Calculated properties

At the r2SCAN+SOC level, a sheet of ZrTe2I2 shows a CBM depth below vacuum of 4.29 eV. According to vdW-DF2, a sheet of SnSSe (-1.5% uniaxial strain in its plane, at right angles to a shortest lattice vector) (remark: doubtful) has a CBM depth below vacuum of 6.18 eV.